DFT results

YLaN₂ in P4/mmm was studied in PET-OMat-S (machine-learned potential), where its energy of mixing from LaN and YN in the Fm-3m structure equals 81.18 meV/atom.
Within B3LYP, YLa₃N₄ in Pm-3m (remark: doubtful: it includes the strain energy of another functional's geometry) is found to have an energy of mixing from LaN and YN in the Fm-3m structure of 65.01 meV/atom.
Within AM05, Y₃LaN₄ in Pm-3m is found to have an energy of mixing from LaN and YN in the Fm-3m structure of 70.62 meV/atom.